First-principles data

- the gas-phase ligand exchange Pt(CH3)2(cod) + SiH3N(CH3)2 → Pt(N(CH3)2)(CH3)(cod) + SiH3CH3, cod: 1,5-cyclooctadiene: ωB97X-D3(BJ) entropy of reaction at 298 K and 1 bar -29.9 J/(mol K), ZPE contribution to the enthalpy of reaction 2.3 kJ mol⁻¹
- gas-phase reaction B(CH₃)₂(OH) + H₂O → B(CH₃)(OH)₂ + CH₄: ωB97X-D3(BJ) entropy of reaction at 298 K and 1 bar -16.4 J/(mol K), ZPE contribution to the enthalpy of reaction 5.1 kJ mol⁻¹
- bimolecular gas-phase exchange Mo(CH₂CHCH₂)₄ + Zn(C₂H₅)₂ → Mo(CH₂CHCH₂)₃(C₂H₅) + Zn(CH₂CHCH₂)(C₂H₅): ωB97X-D3(BJ) entropy of reaction at 298 K and 1 bar 29.9 J/(mol K), ZPE contribution to the enthalpy of reaction -6.1 kJ mol⁻¹
- the gas-phase protolysis Ti(NH2)CpCl2 + NH3 → Ti(NH2)2CpCl + HCl: ωB97X-D3(BJ) entropy of reaction at 298 K and 1 bar 8.9 J/(mol K), ZPE contribution to the enthalpy of reaction -12.0 kJ mol⁻¹
- bimolecular gas-phase exchange MoHCl₃ + AlH₃ → MoH₂Cl₂ + AlH₂Cl: ωB97X-D3(BJ) entropy of reaction at 298 K and 1 bar 20.2 J/(mol K), ZPE contribution to the enthalpy of reaction 1.5 kJ mol⁻¹
- bimolecular gas-phase exchange WO₂Cl₂ + SiF₄ → WO₂ClF + SiClF₃: ωB97X-D3(BJ) entropy of reaction at 298 K and 1 bar 18.6 J/(mol K), ZPE contribution to the enthalpy of reaction -1.1 kJ mol⁻¹
- gas-phase oxidative addition Rh(C2H4)2(acac) + N2H4 → Rh(C2H4)2(acac)(NH2)2, acac: acetylacetonate: ωB97X-D3(BJ) entropy of reaction at 298 K and 1 bar -148.8 J/(mol K), ZPE contribution to the enthalpy of reaction -2.3 kJ mol⁻¹
- gas-phase abstraction Ru(acac)2(CO)2 + CH3 → Ru(CH3C(O)CHC(CH2)O)(acac)(CO)2 + CH4, acac: acetylacetonate: ωB97X-D3(BJ) entropy of reaction at 298 K and 1 bar -7.0 J/(mol K), ZPE contribution to the enthalpy of reaction 4.8 kJ mol⁻¹
- gas-phase reaction SiH₂Cl₂ + H₂ → SiH₃Cl + HCl: ωB97X-D3(BJ) entropy of reaction at 298 K and 1 bar 20.2 J/(mol K), ZPE contribution to the enthalpy of reaction 6.6 kJ mol⁻¹
- gas-phase protolysis MoCp2Cl2 + HCOOH → Mo(HCOO)Cp2Cl + HCl: ωB97X-D3(BJ) entropy of reaction at 298 K and 1 bar -33.4 J/(mol K), ZPE contribution to the enthalpy of reaction -11.3 kJ mol⁻¹
- gas-phase allyl/hydride exchange between CpMo(CO)2(C3H5) and SiH(CH₃)₃, forming CpMo(CO)2H and Si(CH₂CHCH₂)(CH₃)₃: ωB97X-D3(BJ) entropy of reaction at 298 K and 1 bar 44.1 J/(mol K), ZPE contribution to the enthalpy of reaction -7.3 kJ mol⁻¹
- the gas-phase reaction Mo(MeCp)(CO)(NO) + SiH(OSiH3)3 → MoH(Si(OSiH3)3)(MeCp)(CO)(NO), second reactant: a molecular model of a hydride; surface modeled: silica: ωB97X-D3(BJ) (remark: the bond is only partly broken in the product) entropy of reaction at 298 K and 1 bar -206.6 J/(mol K), ZPE contribution to the enthalpy of reaction 3.5 kJ mol⁻¹
- gas-phase oxidative insertion of Rh(Me-amd)(CO)₂ into HBr to form RhH(Me-amd)Br(CO)₂, Me-amd: N,N'-dimethylacetamidinate: ωB97X-D3(BJ) (remark: the path may end in a higher isomer of the product) entropy of reaction at 298 K and 1 bar -159.9 J/(mol K), ZPE contribution to the enthalpy of reaction 11.4 kJ mol⁻¹
- addition MoOCl₃(g) + SiH₂Cl₂(g) → Mo(SiH₂ClO)Cl₄(g): ωB97X-D3(BJ) entropy of reaction at 298 K and 1 bar -180.6 J/(mol K), ZPE contribution to the enthalpy of reaction 5.4 kJ mol⁻¹
- gas-phase ligand exchange via proton transfer NbBr₅ + (CH₃)₂NNH₂ → Nb(CH₃N(CH₃)NH)Br₄ + HBr: ωB97X-D3(BJ) entropy of reaction at 298 K and 1 bar -24.8 J/(mol K), ZPE contribution to the enthalpy of reaction -12.4 kJ mol⁻¹
- the gas-phase abstraction Ta(CH3)3Cl2 + CF3 → Ta(CH2)(CH3)2Cl2 + CHF3: ωB97X-D3(BJ) entropy of reaction at 298 K and 1 bar 11.7 J/(mol K), ZPE contribution to the enthalpy of reaction 0.1 kJ mol⁻¹
- gas-phase reaction MoO₂BrI + HI → MoO₂I₂ + HBr: ωB97X-D3(BJ) entropy of reaction at 298 K and 1 bar -6.4 J/(mol K), ZPE contribution to the enthalpy of reaction 1.3 kJ mol⁻¹
- gas-phase abstraction Rh(EtCp)(cod) + OH → Rh(cyclo[C(CH2CH2)CHCHCHCH])(cod) + H2O, cod: 1,5-cyclooctadiene: ωB97X-D3(BJ) entropy of reaction at 298 K and 1 bar 17.4 J/(mol K), ZPE contribution to the enthalpy of reaction -6.6 kJ mol⁻¹
- gas-phase protolysis Ni(EtCp)2 + HCl → Ni(EtCp)Cl + EtCpH, EtCpH: 1-ethylcyclopentadiene: ωB97X-D3(BJ) entropy of reaction at 298 K and 1 bar 53.0 J/(mol K), ZPE contribution to the enthalpy of reaction 10.3 kJ mol⁻¹
- the gas-phase ligand exchange TaH3Cp2 + SiH2Cl2 → TaH2Cp2Cl + SiH3Cl: ωB97X-D3(BJ) entropy of reaction at 298 K and 1 bar 0.0 J/(mol K), ZPE contribution to the enthalpy of reaction 0.8 kJ mol⁻¹
- SiCl(CH₃)₃ + SiHCl → CH₃SiHClSiCl(CH₃)CH₃ (insertion, gas phase): ωB97X-D3(BJ) entropy of reaction at 298 K and 1 bar -152.7 J/(mol K), ZPE contribution to the enthalpy of reaction 10.1 kJ mol⁻¹
- gas-phase ligand exchange BBr3 + Al(N(CH3)2)3 → BBr2N(CH3)2 + Al(N(CH3)2)2Br: ωB97X-D3(BJ) entropy of reaction at 298 K and 1 bar 18.2 J/(mol K), ZPE contribution to the enthalpy of reaction 6.4 kJ mol⁻¹
- gas-phase reaction TaF₃I₂ + HI → TaF₂I₃ + HF: ωB97X-D3(BJ) entropy of reaction at 298 K and 1 bar -16.7 J/(mol K), ZPE contribution to the enthalpy of reaction 6.0 kJ mol⁻¹
- gas-phase protolysis Pt(CH3)3Cp + HCl → Pt(CH3)3Cl + CpH: ωB97X-D3(BJ) entropy of reaction at 298 K and 1 bar 39.2 J/(mol K), ZPE contribution to the enthalpy of reaction 7.0 kJ mol⁻¹